According to optB88-vdW//rev-vdW-DF2, the reaction CO2* → CO* + O* on Al/Sc-terminated Al3Sc(111) (remark: not checked against measurements) has a reaction energy with each species adsorbed separately of -1.43 eV.

At the rev-vdW-DF2 level, beta-SiB3 (remark: not checked against measurements) shows a formation enthalpy at 298 K including harmonic vibrational contributions of -0.041 eV atom⁻¹.

At the rev-vdW-DF2 level, the loss of one H atom from adsorbed BH2 to the Co(0001) surface, leaving BH* and H* (remark: not checked against measurements) shows a reaction energy with each species adsorbed separately of -0.08 eV.

According to HSE, As on Mg's site in rutile MgF2 in P42/mnm (remark: this charge state isn't settled) has a closest arsenic–fluorine distance, charge state +3 of 1.73 Å, a magnitude of the As displacement from its lattice site for defect charge +3 of 0.00 Å, a closest arsenic–fluorine distance, charge state +1 of 2.01 Å, a magnitude of the As displacement from its lattice site for defect charge +1 of 0.01 Å, a closest arsenic–fluorine distance, charge state 0 of 2.06 Å and a magnitude of the As displacement from its lattice site for defect charge 0 of 0.00 Å.